{"compound": "a-In-Zn-O (cation ratio In:Zn = 2:1)", "system": "In atom (bonded to 6 O at 2.13 to 2.27 Å), defect-free, quenched sample 6", "method": "HSE06 on r²SCAN geometries", "remark": "such values missed their lab check, which had only other elements; a learned potential made the glass", "¹¹⁵In quadrupole coupling C_Q (eQV_zz/h) [MHz]": 129}